Task: estimate the transition-state theory on rev-vdW-DF2//r2SCAN+rVV10 result for the reaction [C6H4N3]* + Hf(NMe2)4 → NMe2* + [C6H4N3]Hf(NMe2)3* (Hf(NMe2)4 = tetrakis(dimethylamido)hafnium) at a full inhibitor layer of benzotriazole (bound by benzotriazole + OH* → C6H4N3* + H2O; 4.2 per nm²) on a-HfO₂ with an OH site density of 6.7 sites/nm² (supercell area 1.19 nm², p_gas = 10 Pa) (remark: not checked against measurements; from a constrained structure, not a true saddle; one patch of a glass that a learned potential made; with estimated vibrations).
Answer: log10 of the rate constant from the adsorbed state in s⁻¹ at 250 °C -17.1